C3H7N5O6 [P-1, No. 2] by r2SCAN+rVV10 => m*_h (13° off [101]) 5.2 m0, hole mass 24° off the a-axis 9.1 m0, hole effective mass m_h* at 9° from the b* axis 21 m0
CsPSeS2 [Immm] by r2SCAN+rVV10 => m_h* (∥ a) 0.99 m0, m_h* (∥ c) 2.4 m0, hole mass along the b-axis 5.1 m0
CrFeMgO4 [Imma, No. 74] by r2SCAN+U => m_h* (∥ c) 1.8 m0, hole mass along the b-axis 2.0 m0, m_h* (∥ a) 2.1 m0
Cl6HgMnTl2 [C2/m, No. 12] by r2SCAN+U+rVV10 => hole mass along the b-axis 0.44 m0, m_h* (∥ c) 0.54 m0